Computed values

r²SCAN run on Zn2Mo3O8 (P6_3mc, hexagonal) finished: B_0 = 192 GPa
r²SCAN run on BaAc2Al2TiO9 (P6_3/mmc, hexagonal) finished: B_0 = 183 GPa
r²SCAN run on Zr3HgC2Sb2 (R-3m, rhombohedral) finished: B_0 = 53 GPa
r2SCAN+rVV10 run on Na2ZnSiSe4 (P4/nbm, tetragonal) finished: B_0 = 34 GPa
r²SCAN run on RbSc2Hf5N8 (R-3m, rhombohedral) finished: B_0 = 194 GPa
r²SCAN run on Ba7GdAlZrTi6O24 (R3m, rhombohedral) finished: B_0 = 137 GPa
r²SCAN run on Ca9As2Se6 (Cmcm, orthorhombic) finished: B_0 = 46 GPa
r2SCAN+rVV10 run on aluminum antimonate (Pna2_1, orthorhombic) finished: B_0 = 227 GPa
r²SCAN run on Co2Pt5Cu (I4/mmm, tetragonal) finished: B_0 = 234 GPa
r²SCAN run on CaAgTlIn (Pnma, orthorhombic) finished: B_0 = 50 GPa
r²SCAN run on ScHf4Ir2Cu3Sn2Ge3 (C2, monoclinic) finished: B_0 = 132 GPa
r²SCAN run on LaPd5Al2 (I4/mmm, tetragonal) finished: B_0 = 131 GPa
r²SCAN run on TiFeSb (F-43m, cubic) finished: B_0 = 102 GPa
r2SCAN+rVV10 run on tin diselenide (Pnma, orthorhombic) finished: B_0 = 42 GPa
r²SCAN run on SrMg2Pt2 (I4/mmm, tetragonal) finished: B_0 = 76 GPa
r²SCAN run on K2Zr3N4Te (P4/nmm, tetragonal) finished: B_0 = 75 GPa
r²SCAN run on Y2TeO6 (P4_2/mnm, tetragonal) finished: B_0 = 166 GPa
r2SCAN+rVV10 run on Ag2CdSnS4 (I-4) finished: B_0 = 60 GPa
GGA-PBEsol run on Hf2Bi (P6_3/mmc, hexagonal) finished: B_0 = 106 GPa
r2SCAN+rVV10 run on TiNbGe4 (F222, orthorhombic) finished: B_0 = 140 GPa
r2SCAN+rVV10 run on Ba3Ge4 (P-4m2, tetragonal) finished: B_0 = 33 GPa
r²SCAN run on Ba2Sr4La3W6N18 (Immm, orthorhombic) finished: B_0 = 146 GPa
r2SCAN+rVV10 run on PtTe (P4/nmm, tetragonal) finished: B_0 = 65 GPa
r²SCAN run on brianite (Na2CaMg(PO4)2) finished: B_0 = 92 GPa